Q: What does r2SCAN+rVV10 give for a top La atom (originally bonded to 9 F) carrying 2 dmae (the surface has 2 F fewer; dmae = 2-dimethylaminoethoxide) on LaF3 surface with (0001) orientation (simulation cell with a 1.33 nm² cross-section parallel to the surface) (remark: a state may be metastable; crowded by its periodic images)?
A: The atoms-in-molecules (AIM) Bader charge of La is 2.36 e, the combined Bader charge of the ligands is -1.39 e, the La atom outward displacement is 0.01 Å, the shortest La-surface bond distance, d_min is 2.43 Å and the number of surface atoms still bonded to the La atom is 7.